First-principles data

Q: What does r2SCAN+D3(BJ) give for cubic BiRb3?
A: The calculated bandgap energy is 0.57 eV.